DFT results

CuO in P4₂/mmc, under +1.5% shear between [110] and [001]
functional: MACE-MPA-0 (machine-learned potential)
lowest zone-center optical phonon frequency (negative if imaginary): 141.6 cm-1